compound & system & functional & remark & result \\
\hline
fluorinated α-phase Al2O3(0001) with 10.2 F per square nanometre & ligand transfer F* + Al(CH3)3 → CH3* + AlF(CH3)2, which hands CH3 to a top Al atom (originally bonded to 2 O and 2 F), 1.37 nm² supercell & rev-vdW-DF2//r2SCAN+rVV10 & not checked against measurements; the starting site has a lower form & energy of the most strongly bound state found (relative to the separated reactants) -2.20 eV; reaction energy (from the most strongly bound state found to the separated products) 1.72 eV \\
α-AlF3(01-12) at its sixfold-coordinated site & ligand transfer F* + HCl → Cl* + HF, which hands Cl to a top Al atom (originally bonded to 6 F), 1.92 nm² supercell & RPBE//r2SCAN+rVV10 & not checked against measurements & energy of the most strongly bound state found (relative to the separated reactants) -0.50 eV; reaction energy (from the most strongly bound state found to the separated products) 0.92 eV \\
ScF3(100) at its fivefold site & ligand transfer F* + AlCl(CH3)2 → Cl* + AlF(CH3)2, which hands Cl to a top Sc atom (originally bonded to 5 F), 1.62 nm² cell & rev-vdW-DF2//r2SCAN+rVV10 & not checked against measurements & energy of the most strongly bound state found (relative to the separated reactants) -2.36 eV; reaction energy (from the most strongly bound state found to the separated products) 2.25 eV \\
fluorinated β-Ga2O3(010), with 11.6 F per nm² & ligand transfer F* + SiCl4 → Cl* + SiFCl3, which hands Cl to a top Ga atom (originally bonded to 3 F and 2 O), 1.37 nm² cell & HSE06-D3(BJ)//r2SCAN+rVV10 & not checked against measurements; the surface is metastable, as it has a lower form & energy of the most strongly bound state found (relative to the separated reactants) -1.68 eV \\